Calculated properties

PBE gives LaYAl2O6 (R32, no. 155) (biaxially strained by -1.5% in the (0001) plane) an electron effective mass m* of 1.20 mₑ.
PBE gives SrCaMoWO8 (I-4) (+3% biaxial strain in the (001) plane) (remark: doubtful) an electron effective mass m* of 3.04 mₑ.
PW91 predicts that ZrSiO4 (Cmmm, no. 65) (lattice fixed to that of ZrGeO4) has an electron effective mass m* of 0.51 mₑ.
GLLB-SC predicts that Si2GeO6 (C222, no. 21) (biaxially strained by -1% in the (001) plane) has an electron effective mass m* of 0.60 mₑ.